DFT (r2SCAN) gives Ru₂Ba₃O₁₀ (Cm, no. 8) a bulk modulus of 41 GPa.